Computed values

ωB97M-V//PBE0-D3(BJ) predicts that the gas-phase reaction [Sn(OtBu)2]2 → 2 Sn(OtBu)2 (remark: not checked against measurements) has a dissociation enthalpy at 298 K of 176.7 kJ mol⁻¹, a ΔrG (298 K, 1 bar) of 111 kJ mol⁻¹, a ΔrG (500 K, 1 bar) of 65 kJ mol⁻¹ and a ΔrG (700 K, 1 bar) of 19 kJ mol⁻¹.

PBE0-D3(BJ) predicts that the gas-phase reaction [V(NEtMe)4]2 → 2 V(NEtMe)4 (remark: not checked against measurements; a ground state's spin is unsure; the dimer is a loose pair) has a dissociation enthalpy at 298 K of 18.9 kJ mol⁻¹ and an entropy of reaction at 298 K and 1 bar of 224 J/(mol K).

PBE0-D3(BJ) predicts that the gas-phase reaction [InMe2(vinyl)]2 → 2 InMe2(vinyl) (remark: not checked against measurements) has a dissociation enthalpy at 298 K of 82.3 kJ mol⁻¹ and an entropy of reaction at 298 K and 1 bar of 201 J/(mol K).

PBE0-D3(BJ) predicts that the gas-phase reaction [Y(OEt)3]2 → 2 Y(OEt)3 (remark: not checked against measurements) has a dissociation enthalpy at 298 K of 265.5 kJ mol⁻¹ and an entropy of reaction at 298 K and 1 bar of 265 J/(mol K).

PBE0-D3(BJ) predicts that the gas-phase reaction [La(SiMe3)3]2 → 2 La(SiMe3)3 (remark: not checked against measurements) has a dissociation enthalpy at 298 K of 347.8 kJ mol⁻¹ and an entropy of reaction at 298 K and 1 bar of 271 J/(mol K).

PBE0-D3(BJ) gives the gas-phase reaction [Lu(NEtMe)3]2 → 2 Lu(NEtMe)3 (remark: not checked against measurements) a dissociation enthalpy at 298 K of 255.1 kJ mol⁻¹ and an entropy of reaction at 298 K and 1 bar of 209 J/(mol K).

r2SCAN-D4//PBE0-D3(BJ) gives the gas-phase reaction [GaMe2(OtBu)]2 → 2 GaMe2(OtBu) (remark: not checked against measurements) a dissociation enthalpy at 298 K of 198.7 kJ mol⁻¹.

ωB97M-V//PBE0-D3(BJ) gives the gas-phase reaction [W(OEt)5]2 → 2 W(OEt)5 (remark: not checked against measurements; a ground state's spin is unsure) a dissociation enthalpy at 298 K of 168.9 kJ mol⁻¹, a ΔrG (298 K, 1 bar) of 94 kJ mol⁻¹, a ΔrG (500 K, 1 bar) of 45 kJ mol⁻¹ and a ΔrG (700 K, 1 bar) of -3 kJ mol⁻¹.

r2SCAN-D4//PBE0-D3(BJ) predicts that the gas-phase reaction [LiMe]2 → 2 LiMe has a dissociation enthalpy at 298 K of 185.4 kJ mol⁻¹.

RPBE//PBE0-D3(BJ) gives the gas-phase reaction Ru2F10 → 2 RuF5 (remark: not checked against measurements; a ground state's spin is unsure) an enthalpy of dissociation at 298 K of 111.1 kJ mol⁻¹.

ωB97M(2)//PBE0-D3(BJ) gives the gas-phase reaction [GaCl2(NMe2)]2 → 2 GaCl2(NMe2) (remark: not checked against measurements) a dissociation enthalpy at 298 K of 244.1 kJ mol⁻¹.

r2SCAN-D4//PBE0-D3(BJ) gives the gas-phase reaction [InMe2(OtBu)]2 → 2 InMe2(OtBu) (remark: not checked against measurements) a dissociation enthalpy at 298 K of 217.0 kJ mol⁻¹.